r²SCAN gives Ca$_{2}$YCuS$_{4}$ [Pnma] a shear modulus of 36 GPa and a Young's modulus of 89 GPa.